PBE+D3 run on GaS, two-dimensional crystal, double layer, 180° relative rotation, S facing a hollow of the other layer finished: VBM depth below vacuum = 5.86 eV
HSE06@PBE run on WSSe, sheet, two layers, parallel, S over a hollow (remark: doubtful) finished: VBM depth below vacuum = 4.45 eV
PBE+D3(BJ) run on CdF2, two-dimensional crystal, two monolayers in the same orientation, fluorine above cadmium finished: VBM depth below vacuum = 8.63 eV
LDA run on GaSe, two-dimensional crystal finished: VBM depth below vacuum = 6.08 eV
HSE06 run on ScSbSe2Te, two-dimensional crystal, two monolayers in the same orientation, tellurium above selenium (remark: doubtful) finished: VBM depth below vacuum = 3.87 eV
PBE+D3(BJ) run on WSTe, two-dimensional crystal, bilayer, one layer rotated by 180°, S directly above Te (remark: doubtful) finished: VBM depth below vacuum = 3.10 eV
PBEsol+D3(BJ) run on Bi2SSe2, two-dimensional crystal, bilayer, one layer rotated by 180°, Se directly above Bi finished: VBM depth below vacuum = 5.50 eV
HSE06@PBE run on HfS2, sheet, two layers, parallel, S over Hf finished: VBM depth below vacuum = 6.86 eV
HSE03 run on SnSSe, two-dimensional crystal, bilayer, 180° twist, S on top of S (remark: doubtful) finished: VBM depth below vacuum = 6.20 eV
LDA run on PbCl2, two-dimensional crystal finished: VBM depth below vacuum = 7.22 eV
rev-vdW-DF2 run on WSe2, sheet, two layers, parallel, Se over Se finished: VBM depth below vacuum = 5.30 eV
LDA run on MnBi2Te4, sheet, two layers, turned 180°, Te over Bi (remark: doubtful) finished: VBM depth below vacuum = 4.77 eV